DFT results

hexagonal Fe2SeTe (11-20) (No. 187), 5.8 Å thick layer | DFT-PBEsol | average distance from each atom to its closest neighbor: 2.382 Å | slab thickness between the outermost nuclei: 4.165 Å | minimum nearest-neighbour distance: 2.319 Å
KF, (110)-oriented film, ~11 Å thick, outermost K replaced by Ag | DFT-HSE06 | theoretical minimum direct band gap: 4.428 eV